With r2SCAN+rVV10, we obtain for an antipolar Pbca HfO2 (201) slab in vacuum (8 cation layers) (indexed on a 10.0 × 5.2 × 5.0 Å cell, with 3 H2O taken up on each face per 74 Å² cell) (remark: not checked against measurements) an energy measured from the monoclinic (P21/c) bulk and a reservoir of free H2O at 0 K of 233.0 meV per cation and a bulk energy difference ΔE, parent phase minus monoclinic (P21/c) phase of 24.0 meV per cation.
Calculations on near-interface O interstitial in the m-ZrO2(001)/a-SiO2 stack (3.6 Å into the monoclinic ZrO2 from interface 1, bonded to 1 O + 3 Zr at charge +2, bonded to 3 Zr at charge -2) with HISS (remark: one site in one model; a metastable level in HSE06; the defect moves or rebonds away from this site; its depth differs with its charge; the same calculation in HSE06 missed its lab check) yield a (+1/0) charge transition level above the VBM of monoclinic ZrO2 of 1.47 eV and a (0/-1) charge transition level above the VBM of monoclinic ZrO2 of 3.37 eV.
With r2SCAN+rVV10, we obtain for a loss peak (mostly the O-H stretch of weakly hydrogen-bonded OH bonded to Si; the lower in wavenumber of 2 such) in the infrared difference spectrum (after less before, reacting groups only, field normal to the surface, 20 cm-1 line width) of the step O-H* + SiMe3(NC4H8) → O-SiMe2(NC4H8)* + CH4 on α-cristobalite SiO2(101) surface with 4.9 single silanol groups per nm² (1.6 nm² cell) (remark: not checked against measurements; the product may have lower forms) an integrated IR intensity of a single line as high as the loss peak, per cell of 33 km/mol.
Calculations on gaseous Ru(PhEt)(chd) (name: (1,3-cyclohexadiene)(ethylbenzene)ruthenium) with G0W0@ωB97X-D3(BJ)//ωB97X-D3(BJ) (remark: not checked against measurements) yield an ionisation energy of occupied level 25, counted from the highest, degenerate levels grouped of 20.8 eV, an ionisation energy of occupied level 26, counted from the highest, degenerate levels grouped of 22.3 eV, an ionisation energy of occupied level 27, counted from the highest, degenerate levels grouped of 23.2 eV, an ionisation energy of occupied level 28, counted from the highest, degenerate levels grouped of 23.9 eV, an ionisation energy of occupied level 29, counted from the highest, degenerate levels grouped of 25.2 eV and an ionisation energy of occupied level 30, counted from the highest, degenerate levels grouped of 26.8 eV.
Calculations on gaseous SiHF2Cl (name: chlorodifluorosilane) with binary-encounter-Bethe (BEB) theory on G0W0 levels//ωB97X-D3(BJ) (remark: not checked against measurements) yield a total ionisation cross section σ_ion for 15 eV electrons of 0.359 Å², a total ionisation cross section σ_ion for 20 eV electrons of 1.79 Å², a total ionisation cross section σ_ion for 30 eV electrons of 4.45 Å², a total ionisation cross section σ_ion for 50 eV electrons of 6.99 Å², a total ionisation cross section σ_ion for 70 eV electrons of 7.80 Å² and a total ionisation cross section σ_ion for 100 eV electrons of 7.93 Å².
With r2SCAN on HSE06 geometries, we obtain for the Fe(Ga)-Li(Ga) associate in beta-Ga2O3 (C2/m) (charge +1, spin 3, on the Ga site with 4 O at a mean 1.84 Å and the Ga site with 6 O at a mean 2.00 Å, about C1 symmetry, nucleus: O with 1 Fe at 1.71 Å, 1 Li at 1.96 Å and 1 Ga at 2.04 Å, 1.71 Å from the atom with the most spin) (remark: in a test radical the isotropic part was over 25% off the all-electron value) an isotropic ¹⁷O hyperfine constant A_iso of -6.36 MHz and a ¹⁷O dipolar hyperfine coupling T (A∥ = a_iso + 2T) of 6.31 MHz.
Calculations on gaseous SiMe2(nPr) (name: dimethyl(propyl)silicon) with binary-encounter-Bethe (BEB) theory on G0W0 levels//ωB97X-D3(BJ) (remark: not checked against measurements) yield an electron energy E_max at peak ionization cross section of 68 eV.
Calculations on the reaction Hf-N + H2 → Hf-H + H-N of one molecule with one Hf-N bond in vitreous Hf2Si2O5N2 (at one 2.22 Å bond picked as typical, with the attacked Hf bonded to 3 O and 4 N, and the leaving N to 4 Hf at angles of 94°, 112° and 113° to the bond, before the molecule comes) with r2SCAN+rVV10 (remark: a learned potential made the glass) yield a net atomic charge on the attacked Hf (Bader) of 2.52 e and a Bader charge of the leaving nitrogen of -1.71 e.
Calculations on an ordered monolayer of the thiol C10H5F17S (R-SH → RS* + ½ H2, R = 1H,1H,2H,2H-perfluorodecyl) on adsorbate-free θ-phase TaN(0001) with Ta as the top layer (3.36 molecules per nm², 1 per cell) with optB88-vdW on rev-vdW-DF2 geometries (remark: not checked against measurements; the uncoated surface has a lower, rebuilt form) yield a grafting energy per molecule from the vapour onto the ungrafted surface (favourable when negative) of -3.99 eV.
Calculations on OH⁻-mediated Si–O bond scission in the SiO2 model cluster Si(OSiH3)(OH)2-OSiH3 in water (no further explicit waters, etchant at 1 mol/L, associative path) with LC-ωPBE-D3(BJ)/SMD//B3LYP-D4 (remark: this method missed its lab check; the change with temperature is unreliable; with so few waters the barrier may be far off) yield a decadic logarithm of the Eyring–Polanyi rate per bond in s⁻¹ at 80 °C with etchant at 1 mol dm⁻³ of 3.6.
With HSE06 on r2SCAN geometries, we obtain for a Zn atom (bonded to 4 O; 3.45 Å from the defect) at interstitial H (charge -1; as a hydroxyl; nearest metals Zn at 2.3 Å, Zn at 2.4 Å, Zn at 2.5 Å, Zn at 2.5 Å and Zn at 2.5 Å) in a-In-Zn-O (cation ratio In:Zn = 1:3) (remark: such values missed their lab check; a learned potential made the glass; it may ionize in a larger cell; metals trap two of the electrons, and in HSE06 such forms are almost never as stable as charge +1) a QCC C_Q for Zn-67 of 17.8 MHz.
Calculations on V_O near the SiO2/GaN interface on the polar faces of GaN (6.1 Å into the amorphous SiO2 from interface 1, the Ga face, (0001), of GaN against SiO2, total charge 0, reaction: Si-Si + HF → Si-F + H-Si) with HSE06 hybrid DFT (remark: one path at one site in one model; may include a change elsewhere in the stack; not checked against measurements) yield an E_TS − E_IS of 1.13 eV, a back-reaction barrier, E_b,rev of 4.06 eV and an energy difference between final and initial states, E_f − E_i of -2.93 eV.
Calculations on gaseous SbOBr3 (name: tribromooxoantimony) with binary-encounter-Bethe (BEB) theory on G0W0 levels//ωB97X-D3(BJ) (remark: not checked against measurements) yield a total ionisation cross section σ_ion for 100 eV electrons of 16.6 Å², a total ionisation cross section σ_ion for 200 eV electrons of 12.6 Å², a total ionisation cross section σ_ion for 500 eV electrons of 7.19 Å² and a total ionisation cross section σ_ion for 1000 eV electrons of 4.29 Å².
With HSE06 on r2SCAN geometries, we obtain for an O atom (bonded to 1 In and 3 Zn; 2.50 Å from the defect) at interstitial H (charge -1; as a hydroxyl; nearest metals Zn at 2.5 Å, In at 2.8 Å, Zn at 2.9 Å, Zn at 3.1 Å and In at 3.1 Å) in a-In-Zn-O (cation ratio In:Zn = 1:2) (remark: such values missed their lab check; a learned potential made the glass; it may ionize in a larger cell; metals trap two of the electrons, and in HSE06 such forms are almost never as stable as charge +1) a nuclear quadrupole coupling constant C_Q of ¹⁷O of 4.71 MHz.
Calculations on Ag incorporated on the Be sublattice in wurtzite beryllium oxide (P63mc) with DD-RSH-CAM (remark: less sure for a partly filled d or f shell; the host's gap may be too wide; this method missed its lab check) yield a transition level ε(0/+1) measured from the VBM of 2.63 eV, a transition level ε(0/+1) measured down from the CBM of 9.04 eV, a transition level ε(−1/0) measured from the VBM of 4.05 eV, a transition level ε(−1/0) measured down from the CBM of 7.61 eV, a transition level ε(−3/−1) measured from the VBM of 10.55 eV and a transition level ε(−3/−1) measured down from the CBM of 1.12 eV.
With HSE06 on r2SCAN+rVV10 geometries, we obtain for Al0.75Sc0.25N with 2.08% of anion sites occupied by P, in the layered hexagonal form held flat (stress-free, one quasi-random Al36Sc12PN47 cell) (remark: this method missed its lab check) a calculated bandgap (counting any defect levels) of 2.65 eV.
With r2SCAN ΔSCF on r2SCAN+rVV10 geometries, we obtain for a C atom (bonded to 3 H and N; one of 8 alike) of intact adsorbed Hf(NMe2)4 on Mo(110), with half a layer of O in threefold hollows (2×1) (coverage 0.89 per nm²) (remark: not checked against measurements; partly dissociated, with a bond stretched by over 18%; at best metastable, as a reacted form is lower) an initial-state part of the C 1s shift (relative to C bonded to 3 H and N in gaseous Hf(NMe2)4, a mean over 8 such atoms, after adding the adsorbate-free surface's work function) of 1.42 eV.
Calculations on the point defect Te(Se) in MgZnSe2 (P-4m2) (an ordered alloy) with DD-RSH-CAM yield a maximum stable charge state, q_max of 2 e and a lowest stable charge state of 0.00 e.
With DD-r2SCAN, we obtain for Ti on Si's site next to interstitial N in 4H-SiC (P63mc) (in its lowest form at each charge) (remark: not checked against measurements) a transition level ε(−1/0) measured from the VBM of 1.61 eV, a shift per unit pressure of the (0/-1) defect level measured from the valence band edge, E_T − E_V of 12 meV/GPa and a pressure coefficient of the (0/-1) transition level relative to the conduction band, as depth below the CBM of -9 meV/GPa.
Calculations on the reaction Ru(chd)(CO)* → Ru(chd)* + CO* on Ru(10-11) (chd: 1,3-cyclohexadiene) with rev-vdW-DF2 (remark: the barrier may be far too high, as the path may not begin at the reactant's lowest pose) yield a TS imaginary mode frequency with a frozen slab (absolute value) of 48 1/cm, a net charge on the adsorbate at the saddle point (Bader partitioning) of -0.52 e and a ΔE_ZPE‡ for the forward reaction of 0.01 eV.
With PBEsol on HSE06 geometries, we obtain for the Mg(Zr)-H(i) associate in m-ZrO2 (charge 0, spin 1/2, about C1 symmetry, nucleus: O with 2 Zr at 2.08 to 2.12 Å and 1 O at 2.35 Å, with the most spin) (remark: this charge is never the stable one) an isotropic ¹⁷O hyperfine constant A_iso of -24.1 MHz, a ¹⁷O dipolar hyperfine coupling T (A∥ = a_iso + 2T) of -83.2 MHz, a nuclear quadrupole coupling constant of ¹⁷O of -9.04 MHz and an atomic spin population (Voronoi partitioning) of 0.553 electrons.
Calculations on the point defect Ni(i) in α-NbO2 with r2SCAN meta-GGA (remark: this charge state isn't settled) yield a minimum Ni–O interatomic distance in charge state +6 of 1.86 Å, a minimum Ni–O interatomic distance in charge state +3 of 1.85 Å, a minimum Ni–O interatomic distance in charge state +2 of 1.84 Å and a minimum Ni–O interatomic distance in charge state 0 of 1.83 Å.
Calculations on the NbSi2(10-12) surface reaction SiH2I2* → SiH2I* + I* (Si-terminated slab, 13.7 at./nm² of preadsorbed Si) (1.53 nm² cell) with harmonic transition-state theory on r2SCAN+rVV10//rev-vdW-DF2 (remark: the same calculation in rev-vdW-DF2 missed its lab check on clean surfaces' barriers; the surface itself rearranges; the layer has a lower arrangement that the search missed) yield a log10 k_b (s⁻¹ per site, unit coverages) at 300 °C of -1.2.
Calculations on B at the Σ13 (510)[001] symmetric tilt grain boundary in bcc W (one solute atom per 0.77 nm²) with r2SCAN meta-GGA (remark: this method missed its lab check) yield a lowest segregation energy, referenced to an interstitial site in bulk W (negative values favour segregation) of -4.81 eV.
With r2SCAN meta-GGA, we obtain for the point defect W(Al) in MgAl2O4 spinel a minimum W–O interatomic distance in charge state +2 of 1.92 Å, a magnitude of the W displacement from its lattice site for defect charge +2 of 0.00 Å, a minimum W–O interatomic distance in charge state +1 of 2.02 Å, a magnitude of the W displacement from its lattice site for defect charge +1 of 0.00 Å, a minimum W–O interatomic distance in charge state 0 of 2.11 Å and a magnitude of the W displacement from its lattice site for defect charge 0 of 0.00 Å.
Calculations on the Vac(Mo)-H(i) associate in 2H-MoS2 (P63/mmc) (2H polytype, at the measured lattice, charge -3, atom: S with 2 Mo at 2.35 to 2.36 Å, 2.5 Å from the defect) with r2SCAN ΔSCF (remark: such values missed their lab check, which had only other elements) yield a final-state contribution to the S 2p core-level shift relative to the perfect crystal of -0.25 eV.
With binary-encounter-Bethe (BEB) theory on G0W0 levels//ωB97X-D3(BJ), we obtain for gaseous CdO (name: cadmium monoxide) (remark: not checked against measurements; spin-contaminated) a total ionisation cross section σ_ion for 70 eV electrons of 6.45 Å², a total ionisation cross section σ_ion for 100 eV electrons of 6.51 Å², a total ionisation cross section σ_ion for 200 eV electrons of 5.60 Å², a total ionisation cross section σ_ion for 500 eV electrons of 3.57 Å² and a total ionisation cross section σ_ion for 1000 eV electrons of 2.25 Å².
With r2SCAN+rVV10, we obtain for initially bare tetragonal SrTiO3(001), SrO-ended, after replacing 5.0 O per nm² by 2 F each (1.21 nm² cell) (remark: a rebuilt layer, which a real surface needn't reach; from a provisional projection) a mean ICOHP of the intact Sr–O back bonds before modification, for surface Sr bonded to 4 F of the added atoms of -0.59 eV and a mean ICOHP of the intact Sr–O back bonds after modification, for surface Sr bonded to 4 added F of -0.54 eV.
Calculations on an O atom (neighbours In at 2.08 Å (which has 5 O), In at 2.16 Å (5 O), In at 2.23 Å (5 O), In at 2.24 Å (4 O); 2.61 Å from the defect) at an O vacancy (charge 0; the missing O was bonded to 4 In; nearest metals In at 1.7 Å, In at 2.0 Å, In at 2.3 Å, In at 2.7 Å and In at 3.4 Å) in amorphous-phase In2O3 with r2SCAN meta-GGA (remark: such values missed their lab check; a learned potential made the glass) yield a nuclear quadrupole coupling constant C_Q of ¹⁷O of -1.73 MHz and a η_Q of 0.46.
With HSE06 hybrid DFT, we obtain for the V_N + 2H defect close to the Al2O3/GaN(0001) interface (4.1 Å into the GaN from interface 1, the Ga face, (0001), of GaN against Al2O3) (remark: one site in one model; not checked against measurements) a ΔE_rxn for passivation at E_F = (E_C + E_V)/2 of GaN (molecular H2 reservoir, negative = exothermic) of 0.20 eV.
With TASK, we obtain for an O vacancy with 2 N in place of 2 O beside it near the interface of amorphous SiO2 on amorphous InGaZnO4 (model 2) (3.2 Å into the amorphous InGaZnO4 from interface 1) (remark: one site in one model; shallow levels aren't counted; involves a charge at which two N have bonded as N2 or its anion; the defect moves or rebonds away from this site; a nearby site is lower; a lower state of another sort isn't counted; includes a wider rearrangement of the stack) an energetically favored charge state with the Fermi level at the top of the valence band of amorphous InGaZnO4 of 6 e.
Calculations on a Zn atom (neighbours O at 1.95, 1.98, 1.99 and 2.09 Å; nearest metal Zn at 2.81 Å; 2.42 Å from the defect) at interstitial H (charge +1; as a hydroxyl; nearest metals Zn at 2.4 Å, Zn at 2.5 Å, Zn at 2.5 Å, Zn at 2.6 Å and Zn at 2.6 Å) in amorphous Ga-Zn oxide (Ga:Zn = 1:5) with HSE06 ΔSCF on r2SCAN geometries (remark: not checked against measurements; a learned potential made the glass; without the cell's charged background, about 0.2 eV higher per unit of positive charge) yield a Zn 2p XPS binding energy shift vs. the mean over Zn atoms in the defect-free film of 0.46 eV.